DFT results

We ran DFT (r2SCAN) on a Ga atom (bonded to 4 O; 3.47 Å from the defect) at interstitial H (charge +1; as a hydroxyl; nearest metals Ga at 2.3 Å, Ga at 2.6 Å, Ga at 2.7 Å, Ga at 2.8 Å and Ga at 2.9 Å) in glassy Ga2O3 (remark: such values missed their lab check; a learned potential made the glass; includes a lasting rearrangement of the glass) and found that its gallium-71 quadrupolar coupling C_Q is -17.3 MHz and its ηQ is 0.47.

When a Ga atom (bonded to 5 O at 1.88 to 2.00 Å) in glassy InGaZnO4 (defect-free, quenched sample 3) is calculated with r²SCAN with semicore states (remark: such values missed their lab check; a learned potential made the glass), the gallium-71 quadrupolar coupling C_Q is -8.0 MHz.

When a Ga atom (bonded to 4 O; 2.47 Å from the defect) at interstitial H (charge -1; as a hydroxyl; nearest metals Zn at 2.4 Å, Ga at 2.5 Å, Zn at 2.5 Å, Zn at 2.5 Å and Ga at 3.0 Å) in a-GaZnO (Ga:Zn = 1:2) is calculated with LAK on r²SCAN geometries (remark: such values missed their lab check; a learned potential made the glass; metals trap two of the electrons, and in HSE06 such forms are almost never as stable as charge +1; the sign means little, as η is near 1), the gallium-71 quadrupolar coupling C_Q is -19.4 MHz.

When a Ga atom (neighbours O at 1.80, 1.83, 1.93 and 1.96 Å; nearest metal Ga at 2.91 Å; 2.04 Å from the defect) at an O vacancy (charge +2; the missing O was bonded to 3 Ga; nearest metals Ga at 2.0 Å, Ga at 2.2 Å, Ga at 2.3 Å, Ga at 3.2 Å and Ga at 3.9 Å) in a-InGaO (In:Ga = 1:5) is calculated with LAK on r²SCAN geometries (remark: such values missed their lab check; a learned potential made the glass), the gallium-71 quadrupolar coupling C_Q is 34.5 MHz and the ηQ is 0.74.

When a Ga atom (bonded to 4 O at 1.79 to 1.83 Å) in a-GaZnO (Ga:Zn = 5:1) (defect-free, quenched sample 2) is calculated with HSE06 on r²SCAN geometries (remark: such values missed their lab check; a learned potential made the glass; the sign means little, as η is near 1), the gallium-71 quadrupolar coupling C_Q is 14.6 MHz.

When a Ga atom (bonded to 4 O at 1.83 to 1.86 Å) in amorphous In-Ga-Zn oxide (In:Ga:Zn = 1:3:6) (defect-free, quenched sample 4) is calculated with HSE06 on r²SCAN geometries (remark: such values missed their lab check; a learned potential made the glass), the gallium-71 quadrupolar coupling C_Q is 18.5 MHz.

When a Ga atom (bonded to 4 O; 3.51 Å from the defect) at interstitial H (charge +1; as a hydroxyl; nearest metals Ga at 2.5 Å, Zn at 2.5 Å, In at 3.0 Å, Ga at 3.4 Å and In at 3.4 Å) in amorphous indium gallium zinc oxide with an atomic ratio of In:Ga:Zn = 1:4:1 is calculated with LAK on r²SCAN geometries (remark: such values missed their lab check; a learned potential made the glass), the gallium-71 quadrupolar coupling C_Q is 16.2 MHz.

When a Ga atom (bonded to 5 O at 1.87 to 2.00 Å) in amorphous indium gallium zinc oxide with an atomic ratio of In:Ga:Zn = 4:2:3 (defect-free, quenched sample 1) is calculated with HSE06 on r²SCAN geometries (remark: such values missed their lab check; a learned potential made the glass), the gallium-71 quadrupolar coupling C_Q is 13.6 MHz.

We ran HSE06 on r²SCAN geometries on a Ga atom (bonded to 4 O at 1.81 to 1.92 Å) (the lower in coupling of 2 such) in amorphous indium gallium zinc oxide with an atomic ratio of In:Ga:Zn = 2:1:1 (defect-free, quenched sample 5) (remark: such values missed their lab check; a learned potential made the glass) and found that its gallium-71 quadrupolar coupling C_Q is -19.1 MHz.

We ran HSE06 on r²SCAN geometries on a Ga atom (bonded to 5 O; 2.98 Å from the defect) at interstitial H (charge -1; as a hydroxyl; nearest metals Zn at 2.3 Å, Ga at 2.4 Å, Zn at 2.9 Å, In at 2.9 Å and Ga at 3.0 Å) in amorphous indium gallium zinc oxide with an atomic ratio of In:Ga:Zn = 1:2:1 (remark: such values missed their lab check; a learned potential made the glass; metals trap two of the electrons, and in HSE06 such forms are almost never as stable as charge +1; includes a lasting rearrangement of the glass) and found that its gallium-71 quadrupolar coupling C_Q is -12.1 MHz.

We ran DFT (r2SCAN) on a Ga atom (bonded to 5 O; to 4 O without the defect; 3.05 Å from the defect) at an O vacancy holding one H (charge +1; as H on metal; the missing O was bonded to 2 In, 1 Ga and 1 Zn; nearest metals In at 2.0 Å, In at 2.2 Å, Ga at 2.3 Å, Zn at 2.9 Å and Ga at 3.3 Å) in amorphous indium gallium zinc oxide with an atomic ratio of In:Ga:Zn = 3:1:2 (remark: such values missed their lab check; a learned potential made the glass) and found that its gallium-71 quadrupolar coupling C_Q is 22.8 MHz and its ηQ is 0.14.